Calculations on tetragonal intermetallic Sc2Pd9Ga (space group P4/mmm, No. 123) with MACE-MPA-0 (machine-learned potential) yield a lowest optical phonon at the zone centre (negative if imaginary) of 66.34 cm⁻¹.
Calculations on Sc2MnAlO6 (space group R3) with SevenNet-l3i5 (machine-learned potential) yield a lowest optical phonon at the zone centre (negative if imaginary) of -165.7 cm⁻¹.
Calculations on L10 FePt with PBEsol yield a lowest optical phonon at the zone centre (negative if imaginary) of 167.2 cm⁻¹.
With rVV10, we obtain for orthorhombic C3H20N4S10 (space group Fmm2, No. 42) (external pressure of 1.5 GPa) a lowest optical phonon at the zone centre (negative if imaginary) of 20.24 cm⁻¹.
With PET-OMat-S (machine-learned potential), we obtain for rhombohedral chromium tungsten oxide (CrWO3) (space group R-3c, No. 167) a lowest optical phonon at the zone centre (negative if imaginary) of -202.8 cm⁻¹.
With PET-OMat-S (machine-learned potential), we obtain for monoclinic cobalt ruthenium palladium germanide (CoRu2PdGe4) (space group Pm, No. 6) a lowest optical phonon at the zone centre (negative if imaginary) of 91.99 cm⁻¹.
Calculations on tetragonal AuGaGeSe4 (space group I-4, No. 82) with r2SCAN yield a lowest optical phonon at the zone centre (negative if imaginary) of 30.28 cm⁻¹.
Calculations on orthorhombic intermetallic ZrCo5 (space group Cmmm, No. 65) with EAM (force field) yield a lowest optical phonon at the zone centre (negative if imaginary) of 129.8 cm⁻¹.
With PBEsol, we obtain for Al6Si5 (space group R-3c) a lowest optical phonon at the zone centre (negative if imaginary) of 59.77 cm⁻¹.
With PBEsol, we obtain for ZrB12 (space group Fm-3m) (+2.4% biaxial strain in the (111) plane) a lowest optical phonon at the zone centre (negative if imaginary) of 168.2 cm⁻¹.
With SevenNet-0 (machine-learned potential), we obtain for rhombohedral Ga7N6Sb (space group R3m, No. 160) a lowest optical phonon at the zone centre (negative if imaginary) of 22.69 cm⁻¹.
With r2SCAN, we obtain for orthorhombic yttrium scandium indium nitride (YSc2InN4) (space group Pmmm, No. 47) a lowest optical phonon at the zone centre (negative if imaginary) of 131.5 cm⁻¹.